DFT results

Q: What does r2SCAN give for cubic GaSr in Pm-3m, no. 221?
A: The −Re(ε)/Im(ε) at a wavelength of 555 nm is 0.35, the R(555 nm) is 53 %, the visible light transmittance of a film 10 nm thick is 34 % and the absolute reflectance anisotropy between polarizations at 555 nm is 0 points.

Task: estimate the r2SCAN+rVV10 result for monoclinic Bi₂KNa in P2₁/c, no. 14.
Answer: −Re(ε)/Im(ε) at a wavelength of 555 nm 0.00, R(555 nm) 42 %, visible light transmittance of a film 10 nm thick 33 % and absolute reflectance anisotropy between polarizations at 555 nm 9 points

Q: What does r2SCAN+rVV10 give for tetragonal BiSr₂ in I4/mmm, no. 139?
A: The −Re(ε)/Im(ε) at a wavelength of 555 nm is 0.00, the R(555 nm) is 36 %, the visible light transmittance of a film 10 nm thick is 44 % and the absolute reflectance anisotropy between polarizations at 555 nm is 1 points.

Task: estimate the r2SCAN result for CaGa in Pm-3m.
Answer: −Re(ε)/Im(ε) at a wavelength of 555 nm 1.21, R(555 nm) 69 %, visible light transmittance of a film 10 nm thick 41 %, absolute reflectance anisotropy between polarizations at 555 nm 0 points and intermediate principal plasma energy normalized to the largest 1